Computed values

At the r2SCAN on r2SCAN+rVV10 geometries level, a surface W atom (bonded to 10 W, and to N and Hf of the adsorbate; 0.1 Å above the adsorbate-free surface's top heavy atom) beside the adsorbed product of the step Hf(NMe2)4 → Hf(NMe2)3* + NMe2* on clean W(110) surface (adsorbed at a surface density of 0.88 × 10¹⁴ per cm²) (remark: the product may have lower forms) shows a ground-state QTAIM charge of W of 0.23 e and a Bader charge of W with the core hole (hole charge included) of -0.36 e.